First-principles data

Sr₂GeTe₄ (space group Ama2, No. 40), Sb substituting for Te (site 3 of 3), site fraction 1/16 by optB88-vdW (remark: doubtful: it includes the strain energy of another functional's geometry) -> substitution energy 1.46 eV
TiRb₂Cl₄Br₂ (space group I4/mmm, No. 139), Se substituting for Cl, site fraction 1/16 by GGA-PBEsol -> substitution energy 2.67 eV
CoCaSi (space group P4/nmm, No. 129), Rh substituting for Co, site fraction 1/8 by PET-OMat-S (machine-learned potential) -> substitution energy -0.89 eV
Hg₂Cd₃MgTe₆ (space group P1, No. 1), Sb substituting for Te (site 1 of 6), site fraction 1/12 by r²SCAN+D4+SOC (remark: doubtful: it includes the strain energy of another functional's geometry) -> substitution energy 1.71 eV
LaO₂ (space group P1̄, No. 2), Cl substituting for O (site 3 of 3), site fraction 1/18 by HSE06 (remark: doubtful: the cell isn't fully relaxed) -> substitution energy -1.26 eV
rock-salt ScN (space group Fm3̄m, No. 225), Ti substituting for Sc, site fraction 1/16 by r²SCAN -> substitution energy 0.37 eV
In7P6As (space group Imm2), Si substituting for In (site 3 of 4), 1 in 14 by AM05 (remark: doubtful: it includes the strain energy of another functional's geometry) -> substitution energy 0.93 eV
Y6RuIn2 (space group P31m), Cd substituting for In, 1 in 6 by BLYP (remark: doubtful: it includes the strain energy of another functional's geometry) -> substitution energy 0.24 eV
Ca2LaSe3 (space group P-3m1), P substituting for Se (next to 3 Ca and 3 La), 1 in 12 by PET-OMAD-S (machine-learned potential) -> substitution energy 0.65 eV
Sn₈GeSi₇ (space group P4̄, No. 81), Ga substituting for Sn (site 2 of 4), site fraction 1/16 by GGA-PBEsol -> substitution energy 0.00 eV
antiferrodistortive TiSrO₃, Gd substituting for Sr, site fraction 1/8 by GGA-PBEsol -> substitution energy -0.58 eV
SnGe₂ (space group Cm, No. 8), Sb substituting for Ge (site 6 of 8), site fraction 1/24 by LDA -> substitution energy 0.51 eV
SrCuGa2Al (space group I-4m2), Cd substituting for Ga, 1 in 10 by HSE06 -> substitution energy 0.62 eV
NiZnLaGe₂ (space group I4̄m2, No. 119), In substituting for Zn, site fraction 1/5 by HSE06 -> substitution energy 0.74 eV
Nb₂Zr₃Ge₃ (space group P6₃/mcm, No. 193), In substituting for Ge, site fraction 1/12 by r²SCAN+SOC (remark: doubtful: it includes the strain energy of another functional's geometry) -> substitution energy 1.51 eV
molybdenite (MoS₂) (space group P6₃/mmc, No. 194), Zn substituting for Mo, site fraction 1/18 by rVV10 -> substitution energy 4.94 eV
CuBSe₂ (space group Pna2₁, No. 33), Te substituting for Se (site 1 of 2), site fraction 1/16 by MACE-MPA-0+D3(BJ) (machine-learned potential) -> substitution energy 0.88 eV
kesterite-type ZnCu₂GeTe₄, Mn substituting for Zn, site fraction 1/4 by r²SCAN -> substitution energy 0.03 eV
RuTiSr₂O₆ (space group Fm3̄m, No. 225), La substituting for Sr, site fraction 1/8 by GGA-PBEsol -> substitution energy -1.62 eV
AuNi₃O (space group Pm3̄m, No. 221), Ga substituting for Au, site fraction 1/7 by r²SCAN+rVV10 -> substitution energy -0.92 eV
Co₈RhTa₃ (space group P2/m, No. 10), Nb substituting for Ta (next to 10 Co and 2 Rh), site fraction 1/6 by r²SCAN -> substitution energy 0.30 eV
Sn₃MoS₄Te₄ (space group Cm, No. 8), Se substituting for Te (4-fold site), site fraction 1/8 by MACE-MPA-0 (machine-learned potential) -> substitution energy -0.29 eV
TaLaBa₂O₆ (space group R3̄, No. 148), Ca substituting for Ta, site fraction 1/4 by GGA-PBEsol -> substitution energy 8.48 eV
Ba₄Ge₂O (space group P2₁/m, No. 11), Al substituting for Ge (site 1 of 2), site fraction 1/8 by WC (remark: doubtful: it includes the strain energy of another functional's geometry) -> substitution energy 1.18 eV